{"formula": "La₆Sc₂SO", "sg": "No. 225", "xc": "HSE06", "remark": "doubtful: the cell and its end members may not have kept one structure", "mixing energy relative to La₃ScO and La₃ScS in the Pm3̄m structure [meV per atom]": -7.748}